First-principles data

r²SCAN predicts that tantalum trialuminide (TaAl3) [I4/mmm] (D0₂₂, ideal tension in [111], relaxed transverse and shear stresses) (remark: past the first instability in r2SCAN) has a transverse strain ε_[1-10] under an applied tensile strain of 30% of -2.0 %.
r2SCAN on HSE06 geometries predicts that N on As's site next to O on As's site in zinc-blende GaAs [F-43m] (charge 0, spin 1/2, about Cs symmetry, nucleus: As with 4 Ga at 2.45 to 2.48 Å, 5.65 Å from the atom with the most spin) (remark: this charge is never the stable one) has an eQV_zz/h at the ⁷⁵As nucleus of 17.7 MHz and a spin-up minus spin-down electron count in the atom's Voronoi cell of 0.017 electrons.
HSE06 on r2SCAN geometries predicts that substitutionally Ga-doped MgZnO2 (Pmc21, 12.5% of Zn sites, 2.6×10²¹ cm⁻³) (non-SOC calculation, ordered alloy host at its undoped r2SCAN lattice constants, periodic neutral impurity array) (remark: not checked against measurements) has a dopant-induced VB edge shift (host-core reference) of -0.124 eV, a spectral weight retained by the valence band edge of 90 %, a VBM weight on Ga of 0.2 %, a host-core-aligned shift of the conduction band minimum (CBM) with doping of -0.458 eV, a spectral weight retained by the conduction band edge of 98 % and a fraction of the conduction band edge state on gallium of 6.6 %.
HSE06 gives an Ir-for-Zr substitution in monoclinic zirconium dioxide [P2_1/c] (charge +3, spin 2, about C1 symmetry, nucleus: O with 1 Ir at 1.94 Å and 3 Zr at 2.31 to 2.76 Å, 1.94 Å from the atom with the most spin) a ¹⁷O principal hyperfine coupling constant (smallest in magnitude) of 4.11 MHz, an intermediate-magnitude principal value of the ¹⁷O hyperfine tensor of -7.72 MHz, a ¹⁷O principal hyperfine coupling constant (largest in magnitude) of -20.7 MHz and a core-polarisation term of the isotropic ¹⁷O HFCC of 9.92 MHz.
harmonic transition-state theory on rev-vdW-DF2 predicts that the reaction SiH3N(CH3)2* → N(CH3)2* + SiH3* on Si-terminated IrSi(011) (axes b < a < c) precovered with 3.8 N(CH3)2 per nm² (slab area 1.57 × 10⁻¹⁴ cm² per cell) (remark: this method missed its lab check on clean surfaces' barriers; the layer rearranges into a higher form than its reference, and a lower one may exist; it may split as it lands; only an estimate, as no saddle converged; may be too fast, as any rise to the separated fragments isn't counted) has a log10(kf/s⁻¹) at 200 °C of 10.1, a log10(kf/s⁻¹) at 300 °C of 10.5 and a log10(kf/s⁻¹) at 400 °C of 10.8.
HSE06 on r2SCAN+rVV10 geometries predicts that polar orthorhombic (Pca21) Hf0.5Zr0.5O2 with Ca on 6.25% of the cation sites and compensating vacancies on 3.12% of the O sites (clamped to the polar phase's (111) plane at 0% biaxial strain, in its own lowest orientation, one quasi-random Hf15Zr15Ca2O62 cell) (remark: not checked against measurements) has an E_HOMO − E_HOMO(polar Pca2_1 film), anion-aligned of 0.00 eV and an anion-aligned conduction band edge, with the polar Pca21 film's conduction band edge as zero of 0.00 eV.
r²SCAN gives S at the Ru/TiN coincidence phase boundary, (0001) plane of Ru against the N-terminated (111) plane of TiN (1 solute per 1.01 nm², 16:13 surface unit cell match, twist angle 13.9°, TiN strain 0.3% and 0.3%) (remark: not checked against measurements; an idealized interface, with no sites tried inside the TiN) a free-surface segregation energy in ruthenium, solute on the Ru fracture surface, referenced to a bulk substitutional site (negative if bound) of -4.74 eV.
DD-r2SCAN gives a Sn-for-Hf substitution adjacent to the Cu interstitial in monoclinic hafnia (lowest formation energy configuration for each q) (remark: the supercell may bias an open shell's anisotropy; not checked against measurements) a minimum principal component of the elastic dipole tensor, charge state +2, Fermi level at the valence band maximum (positive for expansion) of 1.2 eV, an intermediate principal component of the defect elastic dipole in charge state +2, Fermi energy at the valence-band maximum, positive for a defect that expands the host of 8.9 eV and a P_max(q = +2, EF = E_VBM), largest eigenvalue of the elastic dipole tensor (positive = expansion) of 13.5 eV.
r²SCAN predicts that NaCl [Fm-3m] (in tension along [110], other stresses relaxed) has an ε_trans (⊥ load, ⊥ [001]) at ε_axial = +1% of -0.4 %, an ε_trans (⊥ load, ⊥ [001]) at ε_axial = +2.5% of -0.9 %, an ε_trans (⊥ load, ⊥ [001]) at ε_axial = +5% of -1.7 %, an ε_trans (⊥ load, ⊥ [001]) at ε_axial = +7.5% of -2.5 %, an ε_trans (⊥ load, ⊥ [001]) at ε_axial = +10% of -3.2 % and an ε_trans (⊥ load, ⊥ [001]) at ε_axial = +12.5% of -3.5 %.
r2SCAN+rVV10 gives one Cl atom on suspended single-layer hexagonal BN containing a one-ring (six-atom) vacancy with 6 edge atoms each passivated by a single H (activated complex for permeation) a strain energy of the sheet of 1.14 eV and a total magnetic moment μ_tot (spin contribution) of 1 μB.
r2SCAN on HSE06 geometries predicts that a Ta-for-Al substitution in w-aluminum nitride (charge 0, spin 1, about C3v symmetry, nucleus: N with 3 Al at 1.86 to 1.89 Å and 1 Ta at 2.04 Å, 2.04 Å from the atom with the most spin, mean of 3 alike) has a ¹⁴N nuclear quadrupole coupling constant of 0.47 MHz and a spin-up minus spin-down electron count in the atom's Voronoi cell of 0.088 electrons.
r2SCAN+rVV10 gives the etch step COF2(g) → COF (on 1 As) + F (on 1 In) (COF2 breaking its C-F bond) on clean InAs(110) surface (periodic surface cell, 1.57 nm² in area) (remark: the saddle covers only a later part of the step) a QTAIM charge of the reacting In atom in the transition state of 0.84 e, a QTAIM charge of the reacting As atom in the transition state of -0.47 e, a QTAIM charge of the reacting C atom in the transition state of 1.74 e and a QTAIM charge of the reacting F atom in the transition state of -0.66 e.